Within MACE-MPA-0 (machine-learned potential), tetragonal LLTO (LaLiTi2O6) is found to have a single-crystal elastic constant C44 of 72.86 GPa.